Er4Sb3 (I-43d, no. 220) was studied in r²SCAN+rVV10, where its interband contribution to ε2 at 3 eV equals 13 and its interband contribution to ε2 at 5 eV equals 11. platinum silicide (I4/mcm, no. 140) was studied in r2SCAN, where its interband contribution to ε2 at 0.5 eV equals 24, its interband contribution to ε2 at 0.75 eV equals 21, its interband contribution to ε2 at 1 eV equals 16, its interband contribution to ε2 at 1.25 eV equals 7.7, its interband contribution to ε2 at 1.5 eV equals 4.2 and its interband contribution to ε2 at 2 eV equals 3.4. Within r2SCAN, Sr2MgGa (P4/mmm, no. 123) is found to have an interband contribution to ε2 at 3 eV of 4.7 and an interband contribution to ε2 at 5 eV of 2.5. AgMgSn2Se4 (P2/m) was studied in r2SCAN, where its interband contribution to ε2 at 3 eV equals 13 and its interband contribution to ε2 at 5 eV equals 8.7.